First-principles data

compound, symmetry, case, theory, remark, result
Ti₄ZrRh, P4/mmm, -, HSE06 hybrid DFT, -, calculated band gap 0.00 eV
Na₂SiN₂, C2/m, -, HISS+SOC, -, calculated smallest direct gap 1.821 eV
MgCeSn, I4/mmm, -, r2SCAN meta-GGA, without LO-TO splitting, highest zone-center phonon frequency 237 cm⁻¹
K₃RbGe₂As₄, Cm, uniaxial [100] strain of +2%, r2SCAN meta-GGA, -, lattice constant a 15.57 Å; lattice constant b 6.573 Å; lattice constant c 7.108 Å; density 3.361 g/cm³; mean distance to the nearest neighbour 2.867 Å; shortest distance from Rb to its first shell of neighbours 3.509 Å
TiCo2Ga, Fm-3m, "+4.5% biaxial strain in the (001) plane, other dimensions held", r2SCAN meta-GGA, doubtful; without LO-TO splitting, highest zone-center phonon frequency 248 cm⁻¹
TaWVC₃, R3, -, HSE12s, -, volume 10.2 Å³ per atom
Ti₃Pt₃Sn₂Si, P3m1, -, GGA-PBEsol, -, hole mass (harmonic mean over directions) 0.771 m_e; shear modulus (Hill average) 64.02 GPa; Young's modulus (Hill average) 169.3 GPa; elastic constant C11 250.8 GPa; elastic constant C12 116.0 GPa
TiAlO3, R-3, +1% biaxial strain in the (0001) plane, MACE-MPA-0 (machine-learned potential), -, volume 9.8 Å³ per atom